formula & space group & functional & result \\
\hline
La2Cu4SnGe3 & P-4m2 & r²SCAN & mean Bader basin volume (La) 21.9 Å³; mean Bader basin volume (Cu) 15.3 Å³; mean Bader basin volume (Sn) 22.4 Å³; mean Bader basin volume (Ge) 20.6 Å³ \\
Zr5Ru6Al & Immm & r²SCAN & mean Bader basin volume (Zr) 12.7 Å³; mean Bader basin volume (Ru) 21.3 Å³; mean Bader basin volume (Al) 8.8 Å³ \\
Nb4CuSi & P4/mcc & r²SCAN & mean Bader basin volume (Nb) 16.4 Å³; mean Bader basin volume (Cu) 14.8 Å³; mean Bader basin volume (Si) 16.4 Å³ \\
BiNiCeH₂ & P6₃/mmc & r²SCAN & mean Bader basin volume (Ce) 21.0 Å³; mean Bader basin volume (Ni) 13.9 Å³; mean Bader basin volume (Bi) 27.6 Å³; mean Bader basin volume (H) 6.4 Å³ \\
Zn₃Rh₂Sr & Cmcm & r²SCAN & mean Bader basin volume (Sr) 19.6 Å³; mean Bader basin volume (Rh) 21.5 Å³; mean Bader basin volume (Zn) 16.1 Å³ \\
Cu₄HfY₂Ge₄ & Immm & r²SCAN & mean Bader basin volume (Y) 14.6 Å³; mean Bader basin volume (Hf) 15.9 Å³; mean Bader basin volume (Cu) 13.9 Å³; mean Bader basin volume (Ge) 20.8 Å³ \\
MnFe5 & Cm & r²SCAN & mean Bader basin volume (Mn) 12.2 Å³; mean Bader basin volume (Fe) 12.7 Å³ \\
Pd₄SrSbP₂ & P4/mmm & r²SCAN & mean Bader basin volume (Sr) 16.6 Å³; mean Bader basin volume (Pd) 18.8 Å³; mean Bader basin volume (Sb) 19.4 Å³; mean Bader basin volume (P) 17.9 Å³ \\
Sc4SbAs2Se & P2/m & r²SCAN & mean Bader basin volume (Sc) 11.5 Å³; mean Bader basin volume (Sb) 35.6 Å³; mean Bader basin volume (As) 30.8 Å³; mean Bader basin volume (Se) 30.7 Å³ \\
YAuAl & P-6m2 & r²SCAN & mean Bader basin volume (Y) 15.6 Å³; mean Bader basin volume (Au) 33.6 Å³; mean Bader basin volume (Al) 14.3 Å³ \\
MgAg₃F₇ & C2/m & r²SCAN & mean Bader basin volume (Ag) 16.4 Å³; mean Bader basin volume (Mg) 4.5 Å³; mean Bader basin volume (F) 13.3 Å³ \\
Pt₂Ni₅ & C2/c & r²SCAN & mean Bader basin volume (Ni) 10.4 Å³; mean Bader basin volume (Pt) 16.5 Å³ \\